With r2SCAN-D4/SMD//B3LYP-D4 with no outer waters and a literature proton hydration energy, we obtain for [CeCl(H2O)7]³⁺(aq) ⇌ [CeCl(OH)(H2O)6]²⁺(aq) + H⁺(aq) (remark: the same calculation in ωB97M-V/SMD missed its lab check; the method's mean absolute error on like measurements is 4.0 log units) a dissociation constant (pKa, 25 °C) of -7.4. With harmonic transition-state theory on r2SCAN+rVV10//rev-vdW-DF2, we obtain for the reaction Mo(acac)2* + O* → Mo(acac)* + CH3C(O)2CHC(CH3)O* on Mo(321) (acac: acetylacetonate) (remark: the same calculation in rev-vdW-DF2 missed its lab check on barriers; a much lower path may exist; only an estimate, as no saddle converged) a log10 k_fwd (s⁻¹ per site, unit coverages) at 200 °C of -12.6, a log10 k_fwd (s⁻¹ per site, unit coverages) at 300 °C of -7.9, a log10 k_fwd (s⁻¹ per site, unit coverages) at 400 °C of -4.6 and a base-10 logarithm of the per-site reverse rate constant in s⁻¹ at 300 °C and unit coverages of -3.7. With optB88-vdW//r2SCAN+rVV10, we obtain for the reaction MoOF5* + H2 → MoHOF4* + HF on amorphous HfO2 surface with 6.7 OH groups per nm² on which MoF6 has dissociated into adsorbed MoF5 and F (one O atom moves from the surface to Mo as the product relaxes) (cell footprint 1.19 nm²) (remark: not checked against measurements; one patch of a glass that a learned potential made; the precursor's own reaction is doubtful) a reaction energy from the separated reactants to the adsorbed products of 0.92 eV, a reaction energy between isolated reactants and isolated products of 1.55 eV, a reaction energy between isolated reactants and isolated products, surface annealed of 1.39 eV and a reaction energy for desorption of the gaseous product of 0.63 eV. With r2SCAN, we obtain for an In atom (bonded to 5 O and 1 H; to 5 O without the defect; 1.92 Å from the defect) at an O vacancy holding one H (charge +1; as H on metal; the missing O was bonded to 2 In and 1 Ga; nearest metals Ga at 2.0 Å, In at 2.1 Å, In at 2.7 Å, Ga at 3.0 Å and Zn at 3.3 Å) in a-InGaZnO4 at a low density of 5.53 g/cm³ (remark: such values missed their lab check, which had only other elements; a learned potential made the glass) a ¹¹⁵In NMR quadrupolar coupling parameter C_Q of 195 MHz and an EFG asymmetry parameter η of 0.86.